DFT results

When Sc2InGaO6 [R3] is calculated with DFT-LDA, the computed maximum bandgap in the neighbourhood of the Fermi energy is 3.201 eV and the computed energy gap between occupied and unoccupied states is 3.201 eV.